When Al2O3-MgO-ZrO2 glass (molar ratio 66.7:23.3:10) is calculated with r²SCAN+rVV10 (remark: a learned potential made the glass), the volumetric mass density is 3.288 g cm⁻³, the elastic modulus (E) is 143 GPa, the mean coordination of the cations is 4.66, the mean bond distance is 1.860 Å and the E_form is -3.21 eV per atom.
When SiO2–TiO2–Al2O3 glass (73.3 mol% SiO2, 22 mol% TiO2, 4.7 mol% Al2O3) is calculated with r²SCAN+rVV10 (remark: a learned potential made the glass), the volumetric mass density is 2.465 g cm⁻³, the elastic modulus (E) is 68.4 GPa, the mean coordination of the cations is 4.13, the mean bond distance is 1.683 Å and the E_form is -3.03 eV per atom.
We ran r²SCAN+rVV10 on Ta2O5–TiO2–TeO2 glass (19 mol% Ta2O5, 8.3 mol% TiO2, 72.6 mol% TeO2) (remark: a learned potential made the glass) and found that its volumetric mass density is 5.992 g cm⁻³, its elastic modulus (E) is 57.5 GPa, its mean coordination of the cations is 4.64, its mean bond distance is 1.953 Å and its E_form is -1.92 eV per atom.
We ran r²SCAN+rVV10 on amorphous Ge19Te47Se34 (remark: a learned potential made the glass) and found that its volumetric mass density is 5.018 g cm⁻³, its elastic modulus (E) is 18.5 GPa, its average number of nearest neighbors per atom is 2.46, its mean bond distance is 2.570 Å and its E_form is -0.0324 eV per atom.
When HfO2-TiO2-La2O3 glass (molar ratio 85.1:12.3:2.6) is calculated with r²SCAN+rVV10 (remark: a learned potential made the glass), the volumetric mass density is 8.653 g cm⁻³, the elastic modulus (E) is 145 GPa, the mean coordination of the cations is 6.37, the mean bond distance is 2.115 Å and the E_form is -3.68 eV per atom.
We ran r²SCAN+rVV10 on ZrO2–La2O3 glass (75 mol% ZrO2, 25 mol% La2O3) (remark: a learned potential made the glass) and found that its volumetric mass density is 5.763 g cm⁻³, its elastic modulus (E) is 106 GPa, its mean coordination of the cations is 6.49, its mean bond distance is 2.283 Å and its E_form is -3.71 eV per atom.
We ran r²SCAN+rVV10 on Te67Se19Ga14 glass (remark: a learned potential made the glass) and found that its volumetric mass density is 5.379 g cm⁻³, its elastic modulus (E) is 19.8 GPa, its average number of nearest neighbors per atom is 2.55, its mean bond distance is 2.672 Å and its E_form is -0.0985 eV per atom.
When ZrO2–SrO–Y2O3–Al2O3 glass (54.7 mol% ZrO2, 33.5 mol% SrO, 8.4 mol% Y2O3, 3.4 mol% Al2O3) is calculated with r²SCAN+rVV10 (remark: a learned potential made the glass), the volumetric mass density is 4.926 g cm⁻³, the elastic modulus (E) is 98.5 GPa, the mean coordination of the cations is 6.19, the mean bond distance is 2.277 Å and the E_form is -3.57 eV per atom.